| Formula | Case | Theory | Si height above the topmost atoms of the clean surface [Å] | Si–Ru nearest-neighbour distance [Å] | Si–Al nearest-neighbour distance [Å] | Bader effective charge of Si [e] |
|---|---|---|---|---|---|---|
| atomic Si on the Al/Ru-terminated RuAl(110) surface | 1.3 Si atoms/nm², most stable site | rev-vdW-DF2 | 1.71 | 2.28 | 2.75 | 0.38 |